rhombohedral iridium trioxide in R-3c, (11-20) face, film 9.6 angstroms in thickness | vdW-DF2 | electronic DOS in a window of about ±0.2 eV centered on the Fermi energy: 0.557 states/eV per atom
tetragonal In12SnBi3 in P4/mmm, neutral indium antisite on the bismuth site (site 2 of 2), 32-atom host supercell, chemical potentials taken from the elemental phases | PET-OMat-S (machine-learned potential) | E_f: -0.09 eV
monoclinic La2Sn5 in P2/m, neutral missing tin atom (site 2 of 6), 28-atom simulation cell | HISS | electronic DOS in a window of about ±0.4 eV centered on the Fermi energy: 0.426 states/eV per atom
WPt5 in Cmmm, (100) surface, 5.8 Å film | WC | electronic DOS in a window of about ±0.2 eV centered on the Fermi energy: 1.037 states/eV per atom
rhombohedral Sc4Cu2ZnAl in R-3m, (11-20) face, film 11.6 angstroms in thickness | PET-MAD-S 1.6 (machine-learned potential) | surface energy σ: 1.45 J/m^2
UWB4 in Cmmm, Hf substituting for U, 1 in 4 | PBEsol (remark: doubtful) | total magnetization of the cell: 0.002 Bohr magnetons | maximum spin magnetic moment on a single atom: 0.001 Bohr magnetons
monoclinic SnGeS2Se2 in P2_1/m | rVV10 | compression modulus: 37 GPa
orthorhombic RuWO5 in Pmma, (100) face, film 9.6 angstroms in thickness | rev-vdW-DF2 | vacuum work function: 4.82 eV
rhombohedral Ca2PdAl3 in R-3m, neutral aluminum antisite on the calcium site, 24-atom simulation cell | HSE06 | electronic DOS in a window of about ±0.4 eV centered on the Fermi energy: 0.381 states/eV per atom
triclinic V4O2H7F in P1 | r²SCAN (remark: doubtful: the cell and its end members may not have kept one structure) | mixing enthalpy with respect to C2/c V2OF4 and C2/c V2OH4: 46.68 meV/atom
Mn2Fe3Pt3Ni8 in Pm | PBEsol | electronic DOS in a window of about ±0.4 eV centered on the Fermi energy: 0.992 states/eV per atom | spin polarization P close to the Fermi level: -19.26 % | maximum spin magnetic moment on a single atom: 3.327 Bohr magnetons
rhombohedral Ru2CoNi2Al3 in R3m, neutral missing ruthenium atom (14-fold site), 32-atom simulation cell | PBEsol | electronic DOS in a window of about ±0.4 eV centered on the Fermi energy: 0.774 states/eV per atom | spin polarization P close to the Fermi level: -36.48 % | total magnetization of the cell: 8.845 Bohr magnetons | maximum spin magnetic moment on a single atom: 1.634 Bohr magnetons